At the RPBE//rev-vdW-DF2 level, the reaction Ir(hfac)(CO)2* → Ir(CO)2* + hfac* on Ir(211) precovered with 7.7 CO per nm² (1.82 nm² cell, hfac: hexafluoroacetylacetonate) (remark: only an estimate, as no saddle converged) shows an E_TS − E(gas-phase reactant) of 3.36 eV and a transition-state energy relative to that on the clean surface, both referenced to the gas phase of 4.93 eV.

According to r²SCAN+rVV10//rev-vdW-DF2, the reaction Ru(cymene)(chd)* → Ru(chd)* + cymene* on Ru(10-15) precovered with 0.6 cymene per nm² (1.69 nm² cell, chd: 1,3-cyclohexadiene, cymene: p-cymene) (remark: the same calculation in rev-vdW-DF2 missed its lab check on clean surfaces' barriers; the barrier may be far too high, as the path may not begin at the reactant's lowest pose; the search may have missed a lower arrangement of the layer) has an E_TS − E(gas-phase reactant) of -5.03 eV.

At the rev-vdW-DF2 level, the decomposition of surface-bound CH3CH2OH to surface-bound CH2CH2OH and H on Mo(110) with 3.6 coadsorbed PF3 per nm² (surface cell area 1.12 nm²) (remark: this method missed its lab check on clean surfaces' barriers; any barrier to entering the layer is left out) shows an E_TS − E(gas-phase reactant) of -0.63 eV.

At the optB88-vdW//rev-vdW-DF2 level, the surface reaction RhCl(PF3)2_ads → Rh(PF3)2_ads + Cl_ads on Rh(211) with 7.9 × 10¹⁴ cm⁻² of preadsorbed O (surface cell area 1.78 nm²) (remark: the same calculation in rev-vdW-DF2 missed its lab check on clean surfaces' barriers; the barrier may be far too high, as the path may not begin at the reactant's lowest pose; the saddle has no imaginary mode on a rigid slab; the layer rearranges into a higher form than its reference, and a lower one may exist) shows an E_TS − E(gas-phase reactant) of -2.09 eV.